Computed values

Al2LaZn2(100) (space group I4/mmm) was studied in DFT-r2SCAN, where its γ_surf equals 1.29 J/m2.
Mg3BN3 (space group P63/mmc) was studied in DFT-r2SCAN, where its magnetic moment per atom equals 0.00 μ_B/atom.